Calculated properties

At the r²SCAN level, Ba<sub>6</sub>Os<sub>2</sub>ON<sub>6</sub> [R-3] shows an unsigned quadrupole coupling constant (QCC) of O of 0.212 MHz, a maximum oxygen nuclear quadrupole resonance (NQR) frequency of 0.063 MHz, a zz component of the N electric-field-gradient tensor in its principal axis system of 3.84 ×10²¹ V/m², a η<sub>Q</sub>(N) of 0.39, an unsigned quadrupole coupling constant (QCC) of N of 1.90 MHz and a maximum nitrogen nuclear quadrupole resonance (NQR) frequency of 1.61 MHz.
At the r²SCAN level, ScZr<sub>2</sub>Mn<sub>9</sub> [C2] shows an unsigned quadrupole coupling constant (QCC) of Zr of 15.5 MHz and a maximum zirconium nuclear quadrupole resonance (NQR) frequency of 4.19 MHz.
At the r²SCAN level, GaAlSn [P2<sub>1</sub>/m] shows an unsigned quadrupole coupling constant (QCC) of Al of 0.818 MHz, a maximum aluminum nuclear quadrupole resonance (NQR) frequency of 0.245 MHz, a zz component of the Sn electric-field-gradient tensor in its principal axis system of 7.11 ×10²¹ V/m² and a η<sub>Q</sub>(Sn) of 0.21.
According to r2SCAN+rVV10, Cs2MnTe3 [Cmcm] has an unsigned quadrupole coupling constant (QCC) of Mn of 35.5 MHz and a maximum manganese nuclear quadrupole resonance (NQR) frequency of 10.0 MHz.
According to r²SCAN, Ti<sub>4</sub>GeAsN<sub>2</sub> [P-6m2] has an unsigned quadrupole coupling constant (QCC) of As of 67.1 MHz, a maximum arsenic nuclear quadrupole resonance (NQR) frequency of 33.5 MHz, a zz component of the N electric-field-gradient tensor in its principal axis system of -0.15 ×10²¹ V/m², a η<sub>Q</sub>(N) of 0.00, an unsigned quadrupole coupling constant (QCC) of N of 0.073 MHz and a maximum nitrogen nuclear quadrupole resonance (NQR) frequency of 0.054 MHz.
At the r²SCAN level, SrLuIO6 [P-31c] shows an unsigned quadrupole coupling constant (QCC) of Lu of 1976 MHz, a maximum lutetium nuclear quadrupole resonance (NQR) frequency of 423 MHz, a zz component of the I electric-field-gradient tensor in its principal axis system of 0.93 ×10²¹ V/m², a η<sub>Q</sub>(I) of 0.00, an unsigned quadrupole coupling constant (QCC) of I of 15.4 MHz and a maximum iodine nuclear quadrupole resonance (NQR) frequency of 4.63 MHz.
At the r2SCAN+U level, CaBi2NiO6 [P21/c] shows an unsigned quadrupole coupling constant (QCC) of Bi of 312 MHz, a maximum bismuth nuclear quadrupole resonance (NQR) frequency of 50.9 MHz, a zz component of the Ni electric-field-gradient tensor in its principal axis system of -2.60 ×10²¹ V/m², a η<sub>Q</sub>(Ni) of 0.57, an unsigned quadrupole coupling constant (QCC) of Ni of 10.2 MHz and a maximum nickel nuclear quadrupole resonance (NQR) frequency of 5.37 MHz.
At the r2SCAN+rVV10 level, C<sub>9</sub>H<sub>8</sub>INO<sub>2</sub>S [P-1] shows an unsigned quadrupole coupling constant (QCC) of S of 28.1 MHz, a maximum sulfur nuclear quadrupole resonance (NQR) frequency of 14.5 MHz, a zz component of the I electric-field-gradient tensor in its principal axis system of 127 ×10²¹ V/m², a η<sub>Q</sub>(I) of 0.08, an unsigned quadrupole coupling constant (QCC) of I of 2108 MHz and a maximum iodine nuclear quadrupole resonance (NQR) frequency of 632 MHz.